Calculated properties

| crystal | space group | theory | magnetic moment [μB per atom] |
|---|---|---|---|
| Pb2Pa2O7 | Fd-3m, no. 227 | r²SCAN | 0.00 |